Simulation summary

crystal; symmetry; case; theory; e²qQ/h for ⁶⁹Ga [MHz]; local spin population from Voronoi analysis [electrons]
wurtzite GaN; P63mc; Tc on Ga's site, charge +1, spin 1/2, about Cs symmetry, nucleus: Ga with 4 N at 1.92 to 2.01 Å, 3.12 Å from the atom with the most spin; r²SCAN on HSE06 geometries; 22.6; 0.013